Simulation summary

## orthorhombic BaCoSe2O6 (Pnma)
r2SCAN+U results
computed smallest direct gap: 3.52 eV

## orthorhombic RhPO4 (Imma)
r²SCAN results
computed smallest direct gap: 1.54 eV

## orthorhombic CoHoCsSe3 (Cmcm)
r2SCAN+rVV10 results
remark: 4f levels left out
computed smallest direct gap: 0.98 eV

## FeSb2O4 (P42/mbc)
r2SCAN+U results
computed smallest direct gap: 1.60 eV
computed electronic band gap Eg with SOC included: 1.58 eV